{"compound": "reaction CH3CH2I* → CH2CH2I* + H* on Ru(0001) precovered with 0.6 p-cymene per nm²", "system": "1.59 nm² cell, cymene: p-cymene", "method": "harmonic transition-state theory on optB88-vdW//rev-vdW-DF2", "remark": "the same calculation in rev-vdW-DF2 missed its lab check on clean surfaces' barriers; any barrier to entering the layer is left out; the saddle is mainly another motion than the bond's breaking; may be too fast, as any rise to the separated fragments isn't counted; a reactant or product has no intact minimum; further bonds break past the saddle", "log10 of the reaction probability per collision from the gas (300 °C, if the layer doesn't block it)": 0.0}
{"compound": "zircon-type HfSiO4", "system": "P_O center", "method": "r²SCAN", "unpaired electrons (charge +7)": 0.0}
{"compound": "amorphous Al2O3 on amorphous InGaZnO4", "system": "O atom (bonded to 1 Ga at 1.99 Å, 2 Zn at 2.03 to 2.04 Å and 1 Sn at 2.17 Å; bonded to the added Sn; 2.4 Å into the amorphous InGaZnO4 from the interface) at Sn on Ga's site with added H (charge +2; 2.0 Å into the amorphous InGaZnO4 from the interface) in a stack", "method": "PBEsol ΔSCF on HSE06 geometries", "remark": "atoms' shifts narrowly missed their lab check; one small model of the interface; includes a wider rearrangement of the stack", "core-level O 1s binding-energy shift (relative to the same atom without the defect) [eV]": 0.67, "initial-state part of the O 1s shift (relative to the same atom without the defect) [eV]": 0.75, "final-state (screening) part of the O 1s shift (relative to the same atom without the defect) [eV]": -0.08}
{"compound": "amorphous ternary oxide containing gallium and zinc in a mole ratio of 1 to 1", "system": "O atom (bonded to 2 Ga and 2 Zn; 3.28 Å from the defect) at an O vacancy holding one H (charge +1; as H on metal; the missing O was bonded to 2 Ga and 1 Zn; nearest metals Ga at 1.8 Å, Ga at 1.9 Å, Zn at 2.6 Å, Zn at 2.9 Å and Ga at 3.3 Å)", "method": "HSE06 on r²SCAN geometries", "remark": "such values missed their lab check; a learned potential made the glass", "quadrupole coupling C_Q of ¹⁷O [MHz]": -2.52}
{"compound": "gas-phase dissociative electron attachment e⁻ + CoCp(vtms) → Co(vtms)⁻ + Cp", "system": "vtms: vinyltrimethylsilane", "method": "PBE0-D3(BJ)//ωB97X-D3(BJ)", "remark": "not checked against measurements; a ground state's spin is unsure", "thermochemical threshold energy at 0 K [eV]": 3.40}
{"compound": "AlHCl2 adsorbed on the Al/Ru-terminated RuAl(110) surface", "method": "RPBE//rev-vdW-DF2", "remark": "the same calculation in rev-vdW-DF2 missed its lab check on binding energies; some starts fell apart, so it may be short-lived", "harmonic free energy of adsorption at 10 Pa (200 °C) [eV]": -0.87, "harmonic free energy of adsorption at 10 Pa (300 °C) [eV]": -0.61, "harmonic free energy of adsorption at 10 Pa (400 °C) [eV]": -0.36}
{"compound": "amorphous ternary oxide containing indium and gallium in a mole ratio of 1 to 2", "system": "O atom (bonded to 3 In and 1 Ga at 2.00 to 2.32 Å), defect-free, quenched sample 7", "method": "LAK on r²SCAN geometries", "remark": "such values missed their lab check; a learned potential made the glass; the sign means little, as η is near 1", "quadrupole coupling C_Q of ¹⁷O [MHz]": -1.75}
{"compound": "MoOBr surface species on a Mo5Si3(110) slab with silicon termination", "method": "r²SCAN+rVV10//rev-vdW-DF2", "remark": "the same calculation in rev-vdW-DF2 missed its lab check", "adsorption energy (negative if bound) [eV]": -5.06, "formation energy (against Mo(s), HBr(g), H2O(g) and H2(g)) [eV]": -1.87}
{"compound": "clean Ir(111)", "system": "band of the Ir-H stretch of IrH bonded to 9 Ir (one mode per cell) at the reacting site after the step GeH4 → GeH3* + H*, 1.0 nm² cell", "method": "rev-vdW-DF2", "remark": "such values missed their lab check in r2SCAN+rVV10; the product may have lower forms", "harmonic wavenumber [cm-1]": 2131}
{"compound": "wurtzite BeO", "space_group": "P63mc", "system": "B on O's site, charge -3, no free-carrier scattering, 1e20 defects/cm³, averaged over directions", "method": "HSE06 (partly with r²SCAN force constants) + T-matrix and Boltzmann transport", "remark": "the same calculation in r2SCAN missed its lab check on dopants that give free carriers; the defect's scattering is probably a little low", "lattice thermal conductivity at 200 K [W/(m K)]": 228, "lattice thermal conductivity at 400 K [W/(m K)]": 117, "lattice thermal conductivity at 600 K [W/(m K)]": 86.2}
{"compound": "layered hexagonal AlN alloyed with In and Lu (8.33% and 8.33% of the cation sublattice, respectively), flat layers imposed", "system": "stress-free, one quasi-random Al40In4Lu4N48 cell", "method": "PBEsol", "remark": "not checked against measurements", "lattice constant a [Å]": 3.383, "lattice constant c [Å]": 4.303}
{"compound": "initially bare NbN(100), after replacing 1.3 N per nm² by 3 F each", "system": "reaction N(surface) + 3 HF(g) → 3 F(surface) + NH3(g), 0.78 nm² cell", "method": "RPBE//r²SCAN+rVV10", "remark": "not checked against measurements", "mean reaction energy (from zero up to this coverage) [eV]": -3.52}
{"compound": "the gas-phase dissociative electron attachment e⁻ + VCp(OH) → VCp⁻ + OH", "method": "B2GP-PLYP-D3(BJ)//ωB97X-D3(BJ)", "remark": "not checked against measurements; a ground state's spin is unsure", "thermochemical threshold energy at 0 K [eV]": 5.08}
{"compound": "Co_3/TiO2(110) (rutile, clean surface)", "system": "unreacted with the surface", "method": "PBEsol", "remark": "the same calculation in r2SCAN+rVV10 missed its lab check; an atom lies within the surface; the lowest form lies wholly beneath the top layer; the two forms lie at unlike depths, so it's no preference of shape; depends on the slab's thickness", "energy of the heaped or upright form less the flat-lying form [eV]": 1.01}
{"compound": "α-AlF3 (01-12) surface with one additional AlF3 unit on it", "system": "ligand transfer F* + AlCl(CH3)2 → Cl* + AlF(CH3)2, which hands Cl to the added Al atom (originally bonded to 5 F; already with 2 Cl in place of as many F), 1.92 nm² cell", "method": "r²SCAN+rVV10", "zero-point correction to the adsorption energy before reaction [eV]": 0.02, "zero-point correction to the reaction energy (from the separated reactants to the separated products) [eV]": -0.01}
{"compound": "cubic AlSb", "space_group": "F-43m", "system": "substitutional Au on the Al site at the Al-core 30° Shockley partial, Burgers vector 1/6⟨112⟩, line along ⟨110⟩, glide plane (111), core structure: glide set, with its core atoms paired along the line, one defect per 17.5 Å of line", "method": "HSE06 on r²SCAN geometries", "remark": "not checked against measurements", "most stable charge state (at the core, Fermi level at mid-gap) [e]": 0.00, "most stable charge state (in the bulk, Fermi level at mid-gap) [e]": -2, "transition level above the bulk valence band (0/-2, at the core) [eV]": 1.30, "transition level above the bulk valence band (+1/0, in the bulk) [eV]": 0.07, "transition level above the bulk valence band (0/-1, in the bulk) [eV]": 0.40, "transition level above the bulk valence band (-1/-2, in the bulk) [eV]": 0.74}
{"compound": "GaP", "system": "Ta_Ga center, in its lowest form at each charge", "method": "HSE06", "remark": "not checked against measurements", "change in formation energy at a hydrostatic volume change of -1.5% (charge 0) [meV]": 59, "change in formation energy at a hydrostatic volume change of +1.5% (charge 0) [meV]": -56, "change in formation energy at -2% biaxial strain in the (001) plane in the most favourable orientation (charge 0) [meV]": 79, "change in formation energy at +2% biaxial strain in the (001) plane in the most favourable orientation (charge 0) [meV]": -95, "change in formation energy at -1% strain under uniaxial stress along [110] in the most favourable orientation (charge 0) [meV]": 20, "change in formation energy at +1% strain under uniaxial stress along [110] in the most favourable orientation (charge 0) [meV]": -23}
{"compound": "HfO2 (monoclinic, P21/c) with anion-site fractions of 1.56% N and 1.56% F", "system": "stress-free, Hf32O62NF cell", "method": "HSE06 on r²SCAN+rVV10 geometries", "remark": "not checked against measurements", "computed band gap (counting any defect levels) [eV]": 5.35}
{"compound": "rutile GeO2", "space_group": "P42/mnm", "system": "Y on Ge's site, charge 0, spin 1/2, about Cs symmetry, nucleus: O with 3 Ge at 1.88 to 1.93 Å, 2.58 Å from the atom with the most spin, mean of 2 alike", "method": "r²SCAN on HSE06 geometries", "remark": "in a test radical the isotropic part was over 25% off the all-electron value", "isotropic ¹⁷O hyperfine coupling a [MHz]": -7.51, "axial ¹⁷O hyperfine coupling b (A∥ = a + 2b) [MHz]": -9.00}
{"compound": "reaction Co(CO)3(NO)* → Co(CO)2(NO)* + CO* on the Co/Si termination of CoSi(100) precovered by CO at 3.4 per nm²", "system": "1.17 nm² cell", "method": "harmonic transition-state theory on RPBE//rev-vdW-DF2", "remark": "an adsorbed state may be short-lived; it may split as it lands; no saddle, as the path falls straight to the products; may be too fast, as any rise to the separated fragments isn't counted; further bonds break past the saddle", "log10 of the forward rate constant in s⁻¹ (200 °C)": 9.0, "log10 of the forward rate constant in s⁻¹ (300 °C)": 9.6, "log10 of the forward rate constant in s⁻¹ (400 °C)": 10.1}
{"compound": "gaseous TiClBr", "system": "name: bromochlorotitanium", "method": "G0W0@ωB97X-D3(BJ)//ωB97X-D3(BJ)", "remark": "not checked against measurements", "binding energy of occupied level 7 (counted from the highest, with levels of like energy grouped) [eV]": 13.3, "binding energy of occupied level 8 (counted from the highest, with levels of like energy grouped) [eV]": 23.4, "binding energy of occupied level 9 (counted from the highest, with levels of like energy grouped) [eV]": 24.3}
{"compound": "vitreous GeSe", "system": "reaction Ge-Se + H2 → Ge-H + H-Se of one molecule with one Ge-Se bond, at one 2.52 Å bond picked as typical, with the attacked Ge bonded to 3 Se, and the leaving Se to 2 Ge at an angle of 109° to the bond", "method": "r²SCAN on r²SCAN+rVV10 geometries", "remark": "the same calculation in r2SCAN+rVV10 missed its lab check on reaction energies; a learned potential made the glass; the attacked bond doesn't fully break; includes a lasting rearrangement of the glass", "reaction energy (from the free gas and the empty glass, negative if favourable) [eV]": 1.25}
{"compound": "ZrN", "space_group": "Fm-3m", "system": "S trapped at a vacancy of Zr, S next to 1 N, including the vacancy's formation, S taken from S2 gas, removed Zr referred to the pure element", "method": "RPBE on rescaled r²SCAN geometries", "remark": "not checked against measurements", "solution energy (without zero-point energy) [eV]": 5.24, "solution energy (with zero-point energy from r2SCAN) [eV]": 5.28}
{"compound": "monoclinic HfO2", "space_group": "P21/c", "system": "Ba on Hf's site next to interstitial H, net spin 0 μB at charge +1 and 1 μB at charge 0", "method": "HSE06", "remark": "one charge is never the lowest (negative U); from an extrapolated curve; such values missed their lab check", "relaxation energy (charge +1, from the geometry of charge 0) [eV]": 2.51, "Huang Rhys factor (charge +1, from the geometry of charge 0)": 53}
{"compound": "alpha-Al2O3", "system": "(Si_Al + N_O) complex, in its lowest form at each charge", "method": "HSE06", "remark": "not checked against measurements", "relaxation volume (charge -2, Fermi level at the valence band top) [Å³]": 12.4, "relaxation volume (charge -2, Fermi level at the conduction band bottom) [Å³]": -4.0, "slope of the formation energy with tensile biaxial strain in the (001) plane (charge -2, Fermi level at the valence band top) [meV/%]": -531, "slope of the formation energy with tensile strain under uniaxial stress along [100] (charge -2, Fermi level at the valence band top, minimum over orientations) [meV/%]": -195, "slope of the formation energy with tensile strain under uniaxial stress along [100] (charge -2, Fermi level at the valence band top, maximum over orientations) [meV/%]": -174}
{"compound": "a-In–Ga–Zn–O with cation ratio In:Ga:Zn = 1:4:1", "system": "O atom (bonded to 3 Ga; 2.91 Å from the defect) at an O vacancy holding one H (charge +1; as H on metal; the missing O was bonded to 1 In, 2 Ga and 1 Zn; nearest metals Ga at 1.8 Å, Zn at 2.1 Å, Ga at 2.3 Å, In at 2.4 Å and Ga at 3.5 Å)", "method": "r²SCAN", "remark": "such values missed their lab check; a learned potential made the glass", "quadrupole coupling C_Q of ¹⁷O [MHz]": 6.45, "field-gradient asymmetry η": 0.17}
{"compound": "AlEt3/Cu(100) (clean surface)", "system": "coverage 0.99 per nm², intact", "method": "r²SCAN+rVV10", "shortest bond from adsorbate Al to surface Cu [Å]": 2.47, "shortest bond from adsorbate C to surface Cu [Å]": 2.18, "largest change in Al-C bond length on adsorption [Å]": 0.189, "largest change in C-H bond length on adsorption [Å]": 0.013}
{"compound": "fragmentation of surface-bound SiBrN(CH3)2 into N(CH3)2 and SiBr adsorbates on ZrSi2(021) (Si as the terminating layer, unit cell edges c < a < b)", "method": "harmonic transition-state theory on rev-vdW-DF2", "remark": "this method missed its lab check on barriers", "log10 of the forward rate constant in s⁻¹ (200 °C)": 7.7, "log10 of the forward rate constant in s⁻¹ (300 °C)": 8.5, "log10 of the forward rate constant in s⁻¹ (400 °C)": 9.0, "log10 of the backward rate constant in s⁻¹ (300 °C, per site at unit coverages)": 2.8}
{"compound": "reaction MoOCl3(g) + Si2Cl6(g) → MoO(SiCl3)Cl2(g) + SiCl4(g)", "method": "r²SCAN-D4//ωB97X-D3(BJ)", "remark": "not checked against measurements", "reaction enthalpy at 298 K [kJ/mol]": -21.3}
{"compound": "first-order saddle point along the gas-phase oxidative-addition pathway from IrH(PF3)3 + CH3CH2I to IrH(C2H5)I(PF3)3", "system": "singlet path", "method": "ωB97X-D3(BJ)", "magnitude of the imaginary frequency [cm-1]": 472, "total Hirshfeld charge on the first reactant's atoms [e]": -0.09}
{"compound": "encounter complex for gas-phase conversion of GeH3Cl and AlH3 into GeH4 and AlH2Cl by ligand exchange", "system": "singlet", "method": "ωB97X-D3(BJ)", "Ge-Cl distance (bond that the reaction breaks) [Å]": 2.20, "Ge-Cl Mayer bond order (bond that the reaction breaks)": 0.83, "Al-H distance (bond that the reaction breaks) [Å]": 1.60, "Al-H Mayer bond order (bond that the reaction breaks)": 0.91, "Ge-H distance (bond that the reaction forms) [Å]": 2.95, "Ge-H Mayer bond order (bond that the reaction forms)": 0.04}
{"compound": "GaAl7N8", "space_group": "Cm", "system": "Pb on Ga's site, an ordered alloy, with the pure elements as reservoirs", "method": "rev-vdW-DF2 with HSE06 band edges", "remark": "not checked against measurements", "formation energy with Fermi level in mid gap [eV]": 4.53, "most stable charge with Fermi level in mid gap [e]": 1}